First-principles data

1. Si dangling bond (backed by two C and one N) with added NH2 near the interface of nitrided SiO2 on 4H-SiC(11-20), 0.7 Å into the 4H-SiC from interface 2: DFT (r2SCAN) (remark: one site in one model; its depth differs with its charge; this method missed its lab check) N–H interatomic distance, q = 0 1.006 angstrom, ω_e of the N-H stretch, charge state 0 3609 1/cm, anharmonic N–H stretching frequency, charge state 0 3453 1/cm, harmonic vibrational frequency of the N-D stretch, charge 0 2637 1/cm, anharmonic N–D stretching-mode wavenumber (q = 0) 2553 1/cm